Task: estimate the r2SCAN result for a neutral O vacancy in CaMn7O12 in Im-3 (40-atom cell) (remark: not the ground state).
Answer: mean density of states in a window of roughly ±0.4 eV centred on EF 0.187 states/eV per atom, DOS spin polarization near EF 78.04 %, cell spin magnetic moment 54 μ_B and largest atomic spin magnetic moment 3.779 μ_B

Q: What does optPBE-vdW give for Ca_Ag^{0} (site 1 of 3) in Al6Ag6Ca in C2/m, #12 (26-site supercell)?
A: The mean density of states in a window of roughly ±0.4 eV centred on EF is 0.279 states/eV per atom.

Q: What does PBEsol give for C_N in Ga2V3N in P4132, #213 (with 25% carbon)?
A: The mean density of states in a window of roughly ±0.4 eV centred on EF is 0.607 states/eV per atom.

Task: estimate the LDA result for Ni7IrGeSi7 in Pm, #6.
Answer: mean density of states in a window of roughly ±0.4 eV centred on EF 0.281 states/eV per atom

Q: What does rev-vdW-DF2 give for Zn3AuNiPtZr3 in P3, #143?
A: The mean density of states in a window of roughly ±0.4 eV centred on EF is 0.628 states/eV per atom.

Q: What does HSE06 give for Se_O in InY3O in P63/mmc, #194 (site fraction 1/6)?
A: The mean density of states in a window of roughly ±0.4 eV centred on EF is 0.739 states/eV per atom.

Task: estimate the r2SCAN result for Ti substituting for Hf (14-fold site) in Hf3P in I-4 (8.33% Ti).
Answer: mean density of states in a window of roughly ±0.4 eV centred on EF 0.635 states/eV per atom

Task: estimate the r2SCAN result for O_C (site 3 of 5) in MoZr3HfC5 in R3m, #160 (site fraction 1/15).
Answer: mean density of states in a window of roughly ±0.4 eV centred on EF 0.239 states/eV per atom

Task: estimate the GAM result for Zn4Pt2Sr in P42/mnm, #136.
Answer: mean density of states in a window of roughly ±0.4 eV centred on EF 0.302 states/eV per atom

Task: estimate the r2SCAN+SOC result for Cu_Ta (12-fold site) in Ta3B2 in P4/mbm, #127 (with 16.7% copper).
Answer: mean density of states in a window of roughly ±0.4 eV centred on EF 0.238 states/eV per atom

Q: What does HSE06 give for Zn_Cu in CuAuPt2 in P63/mmc, #194 (with 25% zinc)?
A: The mean density of states in a window of roughly ±0.4 eV centred on EF is 0.353 states/eV per atom.

Q: What does r2SCAN+rVV10 give for Ru_Ir in Al2Co2RhIrMn2 in P-4m2, #115 (site fraction 1/4)?
A: The mean density of states in a window of roughly ±0.4 eV centred on EF is 0.717 states/eV per atom, the DOS spin polarization near EF is 30.79 %, the cell spin magnetic moment is 32.8 μ_B and the largest atomic spin magnetic moment is 3.255 μ_B.

Q: What does r2SCAN+D3(BJ) give for ordered InP0.875As0.125 in Pmmm, #47?
A: The mean density of states in a window of roughly ±0.4 eV centred on EF is 0.425 states/eV per atom.

Q: What does optB86b-vdW give for V_Ir^{0} (next to 8 Ir and 4 Pt) in PtIr6Fe in P4/mmm, #123 (32-site supercell)?
A: The mean density of states in a window of roughly ±0.4 eV centred on EF is 1.187 states/eV per atom, the DOS spin polarization near EF is 9.96 %, the cell spin magnetic moment is 9.298 μ_B and the largest atomic spin magnetic moment is 2.416 μ_B.

Task: estimate the OFR2 result for In_Nb in Pd2Nb in Immm, #71 (site fraction 1/9).
Answer: mean density of states in a window of roughly ±0.4 eV centred on EF 0.668 states/eV per atom

Q: What does SG4 give for AlAg2 in P-62m, #189?
A: The mean density of states in a window of roughly ±0.4 eV centred on EF is 0.266 states/eV per atom.

Q: What does HISS give for Pd substituting for Pt (next to 6 Mg and 3 Sc) in MgScPt in P31m (1 in 18)?
A: The mean density of states in a window of roughly ±0.4 eV centred on EF is 0.529 states/eV per atom.

Task: estimate the r2SCAN+rVV10 result for Au_Rh in SnRhMg2 in P63/mmc, #194 (site fraction 1/8).
Answer: mean density of states in a window of roughly ±0.4 eV centred on EF 0.284 states/eV per atom

Q: What does r2SCAN+SOC give for Ga_Cu in cupric oxide (CuO) in P42/mmc, #131 (site fraction 1/16)?
A: The mean density of states in a window of roughly ±0.4 eV centred on EF is 0.565 states/eV per atom.

Task: estimate the PBEsol result for F_O (5-fold site) in güggenite (Cu2MgO3) (with 16.7% fluorine).
Answer: mean density of states in a window of roughly ±0.4 eV centred on EF 0.458 states/eV per atom

Task: estimate the r2SCAN result for As_Ge (next to 1 C) in ordered Ge2.5Si4.5C in Pmm2, #25 (site fraction 1/20).
Answer: mean density of states in a window of roughly ±0.4 eV centred on EF 0.090 states/eV per atom

Q: What does HSE06 give for V_W^{0} (site 4 of 4) in WTa in P-1, #2 (32-site supercell)?
A: The mean density of states in a window of roughly ±0.4 eV centred on EF is 0.674 states/eV per atom.

Task: estimate the BLYP result for Sn2Sc3Zr3 in Fmmm, #69.
Answer: mean density of states in a window of roughly ±0.4 eV centred on EF 1.322 states/eV per atom and E_mix (ref. Sc3Sn and Zr3Sn, both Pm-3m) -4.204 meV/atom

Q: What does HSEsol give for a neutral O interstitial in LaCoGeN in P4/nmm (32-atom cell)?
A: The mean density of states in a window of roughly ±0.4 eV centred on EF is 0.274 states/eV per atom.

Task: estimate the MS1 result for AlAg3Au4 in P4/mmm, #123.
Answer: mean density of states in a window of roughly ±0.4 eV centred on EF 0.268 states/eV per atom

Task: estimate the r2SCAN+rVV10 result for V_Al^{0} in AlCuCaBa in R3m, #160 (28-site supercell).
Answer: mean density of states in a window of roughly ±0.4 eV centred on EF 0.861 states/eV per atom

Q: What does vdW-DF-cx give for Ba3MgLa3Se8 in R-3m?
A: The mean density of states in a window of roughly ±0.4 eV centred on EF is 0.252 states/eV per atom.

Task: estimate the BEEF-vdW result for Ba2PdAu3Ga4 in P-4m2.
Answer: mean density of states in a window of roughly ±0.4 eV centred on EF 0.525 states/eV per atom

Q: What does r2SCAN+rVV10 give for Zn_Pt^{0} (site 2 of 5) in Zn3AgPt12 in P4/mmm, #123 (32-site supercell)?
A: The mean density of states in a window of roughly ±0.4 eV centred on EF is 0.704 states/eV per atom.

Q: What does WC give for Rb replacing K in MgZn2-type Ag2K (1 in 12)?
A: The mean density of states in a window of roughly ±0.4 eV centred on EF is 0.300 states/eV per atom.

Q: What does LDA give for Mo_Ni in CaF2-type nickel disilicide (site fraction 1/16) (remark: doubtful)?
A: The mean density of states in a window of roughly ±0.4 eV centred on EF is 0.315 states/eV per atom.

As measured, SnPd2Dy (Fm-3m) has an ordered moment of 6.7 μB (L2_1 (Heusler), for Dy).
Task: estimate the PBEsol result for Heusler SnPd2Dy.
Answer: mean density of states in a window of roughly ±0.4 eV centred on EF 1.794 states/eV per atom, DOS spin polarization near EF -72.57 % and largest atomic spin magnetic moment 4.750 μ_B